First-principles data

A tungsten-on-niobium substitution in Nb2Ni9Cu [P4/mmm] (substituted fraction x = 1/8) was studied in PET-MAD-S 1.6 (machine-learned potential), where its substitution energy equals 1.0 eV. Neutral interstitial argon in Ti8CN4 [R-3m] (26-atom supercell, referenced to the pure elements) was studied in r²SCAN-L (remark: doubtful: it includes the strain energy of another functional's geometry), where its defect formation energy equals 7.7 eV. Within PET-MAD-S 1.6 (machine-learned potential), Ta4Os3Ru [C2] is found to have a shear modulus (Hill average) of 91.94 GPa, a Young's modulus (Hill average) of 239.8 GPa, a highest zone-centre vibration of the computed cell of 191.8 cm⁻¹, an energy of mixing from TaRu and TaOs in the Imma structure of -6.690 meV/atom, a Poisson's ratio (Hill average) of 0.304 and a longitudinal speed of sound in a polycrystal of 4.244 km/s. Rh2B [Pnnm] was studied in DFT (PBEsol), where its volume equals 12 Å³ per atom. Within DFT (PBEsol), Au6Ag2Ge [Cmmm] is found to have a density of states within about 0.2 eV of the Fermi level of 0.323 states/eV per atom. A neutral tantalum vacancy (next to 4 Co and 8 Ru) in Ta2Ru5Co [P4/mmm] (32 atoms/cell) was studied in r²SCAN+rVV10 (remark: doubtful: the cells may be in different spin or electronic states, so their differences needn't come from the stated change), where its density of states within about 0.4 eV of the Fermi level equals 1.046 states/eV per atom and its net spin moment of the cell equals 8.781 μB. Within AM05, Pt12Ni3Cu [P4/mmm] is found to have a density of states within about 0.4 eV of the Fermi level of 1.364 states/eV per atom, a spin polarisation near the Fermi level of -21.70 % and a largest spin moment on one atom of 0.662 μB. The (11-20) facet of KN3 [R-3m] (8.3 Å slab) was studied in optB88-vdW, where its electron affinity equals 0.8 eV. A neutral selenium vacancy (site 5 of 8) in ZrSn4S2Se8 [P1] (30 atoms/cell) was studied in DFT (LDA), where its calculated widest gap near the Fermi level equals 0.213 eV and its calculated gap between filled and empty levels equals 0.000 eV. Experiment gives NbCo2Ga (Fm-3m) a saturation moment per atom of 0.347 μB (at 4.2 or 5 K). Within DFT (PBEsol), NbCo2Ga [Fm-3m] is found to have a net moment of 0.5 μB per atom. Within SevenNet-0 (machine-learned potential), a neutral Se vacancy (site 1 of 2) in MgPb3S2Se2 [Pmm2] (32-atom cell, from the pure elements) is found to have a defect formation energy of 1.6 eV. A germanium-on-oxygen substitution (site 1 of 3) in thortveitite-type Y2Si2O7 (substituted fraction x = 1/21) was studied in r²SCANh, where its calculated widest gap near the Fermi level equals 2.971 eV and its calculated gap between filled and empty levels equals 2.221 eV. Mg2Pd5Al [Pbam] was studied in DFT (r2SCAN), where its density of states within about 0.4 eV of the Fermi level equals 0.221 states/eV per atom. MgCdSTe [R3m] was studied in optB86b-vdW, where its calculated smallest direct gap equals 0.348 eV. A (100)-oriented film of Mg2Zn2Al (slab thickness of about 13 Å, indexed in the ordered cell, Mg atoms nearest the surface replaced with In) was studied in hybrid DFT (HSE06), where its calculated band gap equals 0.0 eV. Y2Cu2Ga [Immm] was studied in BEEF-vdW, where its density of states within about 0.2 eV of the Fermi level equals 0.806 states/eV per atom. Within DFT (r2SCAN), the (111) facet of Cu3Au-type PtCu3 (6.4 Å slab) is found to have a mean distance to the nearest neighbour of 2.570 Å, a distance between the film's outermost nuclei of 4.227 Å and a shortest distance between two atoms of 2.560 Å. The (100) facet of SrAgGe3 [I4mm] (6.8 Å slab) was studied in DFT (r2SCAN) (remark: doubtful), where its density of states within about 0.2 eV of the Fermi level equals 0.385 states/eV per atom. CsHO [Pnma] was studied in SevenNet-l3i5 (machine-learned potential), where its volume equals 21 Å³ per atom. A phosphorus-on-oxygen substitution (site 2 of 4) in BiIO4 [Pca21] (substituted fraction x = 1/16) was studied in HSE06+D3(BJ) (remark: doubtful: it includes the strain energy of another functional's geometry), where its substitution energy equals 4.9 eV. Within SCAN+rVV10, the (11-20) facet of Ti2CSb [R-3m] (9.6 Å slab) is found to have a work function of 4.1 eV. A nitrogen-on-phosphorus substitution (site 2 of 2) in In4Ga3P2As5 [Cm] (substituted fraction x = 1/6) was studied in DFT (r2SCAN), where its lattice constant a equals 7.118 Å, its lattice constant b equals 4.110 Å, its lattice constant c equals 23.80 Å, its mean distance from the doped site to its 4 nearest neighbours equals 2.165 Å and its change in volume per atom equals -2.030 %. Within DFT (LDA), the (0001) facet of Rh2Cu2Zn3 [R-3m] (18.1 Å slab) is found to have a work function of 4.9 eV. Within HSEsol, the (010) surface of VHf2NbC4 [C2/m] (7.9 Å film) is found to have a work function of 3.6 eV.